Calculated properties

Formula, Space group, Case, Functional, Remark, Highest optical phonon frequency at Γ [cm^-1]
AuLaO₂, #166, on the lattice of AgLaO2, PET-MAD-S 1.6 (machine-learned potential), without LO-TO splitting, 602